According to r2SCAN, tetragonal RbKBa₅Nb₈O₂₆ in P4/mmm, no. 123 has a formation energy from the elements of -3.03 eV/atom.